{"compound": "reactant complex of the gas-phase ligand exchange NbCp(CO)4 + AlCl3 → NbCl(CO)4 + AlCpCl2", "system": "S = 0", "method": "ωB97X-D3(BJ)", "scissile Nb–C bond distance [Å]": 2.36, "bond order (Mayer) of the Nb–C bond broken on going from reactants to products": 2.05, "scissile Al–Cl bond distance [Å]": 2.12, "bond order (Mayer) of the Al–Cl bond broken on going from reactants to products": 1.11, "r_Nb–Cl (bond formed during the reaction) [Å]": 4.48, "Nb–Cl Mayer BO (bond made in the reaction)": 0.02}
{"compound": "the transition state of the gas-phase insertion Nb(CH3)3Cl2 + SiCl2 → Nb(SiCl2CH3)(CH3)2Cl2", "system": "singlet path", "method": "ωB97X-D3(BJ)", "r(Nb–C) for the bond being broken [Å]": 2.15, "Mayer bond index of the breaking Nb···C bond": 1.10, "length of the forming Nb–Si bond [Å]": 3.99, "Mayer bond order of the developing niobium–silicon bond": 0.03, "length of the forming Si–C bond [Å]": 3.53, "Mayer bond order of the developing silicon–carbon bond": 0.00}